First-principles data

According to DFT-HSE06, silver at the copper position (Ag_Cu) in H6Cu3ZnO6Cl2 (P-3m1) (1 in 6) (remark: doubtful: the moment doesn't fit the electron count, so bands are partly filled on this k-mesh) has a calculated width of the largest electronic gap close to EF of 2.082 eV, a calculated highest occupied to lowest unoccupied eigenvalue gap of 0.000 eV, a net spin magnetisation per cell of 5 μB and a largest atomic spin magnetic moment of 0.744 μB. At the DD-r2SCANH level, CsYIn2Br6 (R3) shows a calculated width of the largest electronic gap close to EF of 4.971 eV and a calculated highest occupied to lowest unoccupied eigenvalue gap of 4.971 eV.